First-principles data

formula  case  theory  remark  result
amorphous HfO2 with 6.7 OH per nm²  reaction O-H* + Hf(NMe2)4 → O-Hf(NMe2)3* + HNMe2 (Hf(NMe2)4 = tetrakis(dimethylamido)hafnium) at a full inhibitor layer of benzoic acid (bound by PhCOOH + OH* → C7H5O2* + H2O; 5.0 per nm²), 1.19 nm² cell  r2SCAN+rVV10  not checked against measurements; from a constrained structure, not a true saddle; one patch of a glass that a learned potential made  ΔE‡ relative to the separated reactants 8.02 eV; reaction barrier from the adsorbed state 8.76 eV; shift of the transition-state energy by the inhibitor, inhibited less uninhibited surface, each at its best site 10.08 eV
bare W(110)  reaction AlCl3 → AlCl2* + Cl* at a full inhibitor layer of butanethiol (bound by BuSH → C4H9S* + ½ H2; 6.1 per nm²), 1.48 nm² cell  optB88-vdW//r2SCAN+rVV10  not checked against measurements; the inhibitors move aside, over an unknown barrier; the top may be a constrained point on the way into the layer  ΔE‡ relative to the separated reactants 2.53 eV
Ru(0001) (clean surface)  reaction [C5H14NSi]* + Cu(hfac)2 → hfac* + [C5H14NSi]Cu(hfac)* (Cu(hfac)2 = bis(hexafluoroacetylacetonato)copper) at a full inhibitor layer of (dimethylamino)trimethylsilane (bound by SiMe3(NMe2) → SiC5H14N* + ½ H2; 1.9 per nm²), 1.57 nm² supercell  r2SCAN+rVV10  not checked against measurements; from a constrained structure, not a true saddle  ΔE‡ relative to the separated reactants -0.31 eV
a-Si3N4 with 4.3 NH2/nm² and 4.3 NH/nm²  reaction [C8H18O3P]* + Mo(CO)6 → [C8H18O3P]Mo(CO)5* + CO at a full inhibitor layer of octylphosphonic acid (bound by OctPO3H2 + NH2* → PC8H18O3* + NH3; 4.3 per nm²), less one molecule per cell,, 1.16 nm² supercell  HSE06-D3(BJ)//r2SCAN+rVV10  not checked against measurements; its edge-sharing tetrahedra may be unusually reactive; one patch of a glass that a learned potential made; the reference layer relaxed to a lower form; the slab has a lower form  ΔE‡ relative to the separated reactants 1.49 eV; reaction barrier from the adsorbed state 2.02 eV; reaction energy from the separated reactants to the adsorbed products 0.64 eV; net reaction energy with reactants and products at infinite separation 0.65 eV
non-crystalline SiO2 with 4.1 surface OH groups per square nanometer  reaction O-[C10H23Si]* + MoCl5 → O-MoCl4* + [C10H23Si]Cl at a full inhibitor layer of (dimethylamino)dimethyl(octyl)silane (bound by SiMe2(nOct)(NMe2) + H* → SiC10H23* + C2H7N; 2.8 per nm²), less one molecule per cell,, 1.45 nm² supercell  rev-vdW-DF2//r2SCAN+rVV10  not checked against measurements; one patch of a glass that a learned potential made; the reference layer relaxed to a lower form; the slab has a lower form  ΔE‡ relative to the separated reactants 2.29 eV; reaction barrier from the adsorbed state 2.90 eV; reaction energy from the separated reactants to the adsorbed products 0.94 eV; net reaction energy with reactants and products at infinite separation 0.76 eV
Cu(111) (clean surface)  reaction [C4H9S]* + TiI4 → I* + [C4H9S]TiI3 at a full inhibitor layer of butanethiol (bound by BuSH → C4H9S* + ½ H2; 6.1 per nm²), less one molecule per cell,, 1.48 nm² supercell  r2SCAN+rVV10  not checked against measurements; from a constrained structure, not a true saddle; the top may be a constrained point on the way into the layer  ΔE‡ relative to the separated reactants 0.61 eV
clean TiN(100) surface  reaction MoO2Cl2 → MoO2Cl2* (between the inhibitors) at a full inhibitor layer of butanoic acid (bound by nPrCOOH → C4H7O2* + ½ H2; 5.6 per nm²), less one molecule per cell,, 1.78 nm² supercell  rev-vdW-DF2//r2SCAN+rVV10  not checked against measurements; the top may be a constrained point on the way into the layer  ΔE‡ relative to the separated reactants -0.37 eV
amorphous WO3 with 4.1 × 10¹⁴ OH/cm² (model of W native oxide)  reaction O-H* + MoO2Cl2 → O-MoO2Cl* + HCl at a full inhibitor layer of 3-hexyne (bound by hexyne + H* → C6H11*; 2.7 per nm²), 1.46 nm² supercell  r2SCAN+rVV10  not checked against measurements; from a constrained structure, not a true saddle; one patch of a glass that a learned potential made  ΔE‡ relative to the separated reactants 1.01 eV; reaction barrier from the adsorbed state 1.52 eV; shift of the transition-state energy by the inhibitor, inhibited less uninhibited surface, each at its best site 1.30 eV